DFT results

LaGaGe (P6/mmm)
functional: DFT-PBEsol
remark: without LO-TO splitting
top optical phonon: 242 cm⁻¹

K2BaMoWO8 (R3m, rhombohedral)
functional: GW (G₀W₀@PBEsol)
calculated band gap: 6.87 eV